Calculated properties

When Fe2BaSb2 (No. 139) is calculated with PET-OMat-S (machine-learned potential) (remark: not the ground state), the G_H is 24.76 GPa, the polycrystalline Young's modulus (Hill) is 64.85 GPa, the C11 is 109.9 GPa, the C12 is 31.58 GPa, the C13 is 49.12 GPa and the C33 is 55.61 GPa. We ran DFT (PBEsol) on Sn3PbTeSe3 (No. 38) and found that its G_H is 25.11 GPa, its polycrystalline Young's modulus (Hill) is 63.70 GPa, its Poisson's ratio (Hill) is 0.268, its longitudinal sound speed in the polycrystalline material is 3.406 km/s, its transverse acoustic velocity v_T in polycrystalline form is 1.917 km/s and its Θ_D (elastic) is 208.7 K. When La2CoNi5Cu4 (Cmmm) is calculated with PET-OMat-S (machine-learned potential), the G_H is 48.80 GPa, the polycrystalline Young's modulus (Hill) is 128.8 GPa, the frequency of the highest optical mode at Γ in the computed cell is 290.8 cm^-1, the excess enthalpy over a mechanical mixture of P6/mmm LaNi3Cu2 and P6/mmm LaCo3Cu2 is 13.39 meV per atom, the Poisson's ratio (Hill) is 0.320 and the longitudinal sound speed in the polycrystalline material is 4.717 km/s. We ran PET-OMat-S (machine-learned potential) on RbMg4P2As (P4/mmm) and found that its G_H is 15.60 GPa, its polycrystalline Young's modulus (Hill) is 39.55 GPa, its C11 is 86.31 GPa, its C12 is 12.92 GPa, its C13 is 6.90 GPa and its C33 is 43.97 GPa. When Cd2Co2Ge (No. 164) is calculated with SevenNet-0 (machine-learned potential), the G_H is 21.62 GPa, the polycrystalline Young's modulus (Hill) is 59.90 GPa, the C11 is 123.5 GPa, the C12 is 92.40 GPa, the C13 is 69.19 GPa and the C33 is 96.31 GPa. When AlBa3O4F (No. 140) is calculated with SevenNet-0+D3(BJ) (machine-learned potential), the G_H is 33.88 GPa, the polycrystalline Young's modulus (Hill) is 89.35 GPa, the C11 is 114.0 GPa, the C12 is 64.76 GPa, the C13 is 59.40 GPa and the C33 is 146.6 GPa. We ran DFT (PBEsol) on Al5N2P3 (No. 160) and found that its G_H is 50.83 GPa, its polycrystalline Young's modulus (Hill) is 131.6 GPa, its C11 is 171.9 GPa, its C12 is 65.96 GPa, its C13 is 61.54 GPa and its C33 is 248.5 GPa. We ran PET-OMAD-S+D3(BJ) (machine-learned potential) on Mg2CdZnO4 (I-42m) and found that its G_H is 33.88 GPa, its polycrystalline Young's modulus (Hill) is 93.22 GPa, its C11 is 154.4 GPa, its C12 is 113.5 GPa, its C13 is 113.8 GPa and its C33 is 137.3 GPa.